We ran DFT-r2SCAN on Hg substituting for In (next to 6 Cu and 6 In) in CuIn [C2/m] (1 in 15) and found that its unit-cell parameter a is 12.73 Å, its lattice constant b is 4.425 Å, its lattice parameter c is 7.363 Å, its ⟨d_NN⟩ (dopant site, 12-fold coordination) is 2.925 Å and its relative change in volume per atom is -0.355 %.
When Sb substituting for Cu in Cu2CdSnTe4 [I-42m] (1 in 8) is calculated with DFT-HSE06 (remark: doubtful: the run may have ended in a false, metastable or unconverged electronic or spin state), the calculated HOMO-LUMO energy gap ΔE_HL is 0.000 eV.
When the point defect Vac_Al^{0} (site 1 of 4) in Ti-Al compound Ti3Al7 [P-1] (30-atom cell) is calculated with DFT (LDA), the average DOS within approximately ±0.4 eV of the Fermi level is 0.489 states/eV per atom.
When the point defect Vac_Sb^{0} (next to 4 Sc, 4 Y and 1 Zr) in yttrium scandium zirconium antimonide YSc2ZrSb2 [I4mm] (30-atom cell) is calculated with DFT-r2SCAN, the average DOS within approximately ±0.4 eV of the Fermi level is 0.984 states/eV per atom.
When the Rh-Cu-Ni-Al compound Rh6CuNiAl4 [I4/mmm] is calculated with SevenNet-0 (machine-learned potential), the ΔE_f is -0.71 eV atom⁻¹.
When the (100) surface of SnGeO4 [I41md] (9.8 Å film) is calculated with DFT-r2SCAN (remark: doubtful: the cell isn't fully relaxed), the electron affinity is 6.08 eV.
We ran SG4 on Ag2Te2S [C2/m] and found that its V/N is 25.9 Å3/atom.
We ran PBE0 on the point defect As_P in PNO [I2_12_12_1] (1 in 12) (remark: doubtful: the cell isn't fully relaxed) and found that its calculated widest DOS gap near the Fermi level E_F is 6.717 eV and its calculated HOMO-LUMO energy gap ΔE_HL is 6.717 eV.